crystal  space group  method  N(E) within ~0.4 eV of E_F [states/eV per atom]
ZrSnTe4  Imma  PBEsol  0.506